Q: What does DFT-HSE06 give for AgLiS₃Si (Cc)?
A: The calculated direct band gap is 3.71 eV, the bandgap calculated with spin–orbit coupling (SOC) is 3.55 eV, the ρ is 3.22 g/cm^3 and the decomposition energy (negative if stable) is 3 meV atom⁻¹.

Task: estimate the DFT-HSE06 result for Na₂PbS₂ (P3̄).
Answer: calculated direct band gap 2.42 eV and bandgap calculated with spin–orbit coupling (SOC) 2.17 eV